Calculated properties

* pristine Ta(110), surface Ta atom (bonded to H and 10 Ta; level with the adsorbate-free surface's top heavy atom) beside reacted Ru(EtCp)2 (split into C14H17Ru (on Ta) and H (on Ta)), areal coverage of 0.81 per square nanometer: r²SCAN ΔSCF on r²SCAN+rVV10 geometries (remark: its lab check passed, but had no case like this; other products may be lower) Ta 4f7/2 BE (vs. E_F, one-point calibration to experiment) 22.00 eV, Ta 4f7/2 BE shift from the substrate signal 0.44 eV, ΔBE_initial(Ta 4f7/2) vs. substrate peak 0.53 eV, final-state relaxation term in BE(Ta 4f7/2) − BE(substrate Ta 4f7/2) -0.09 eV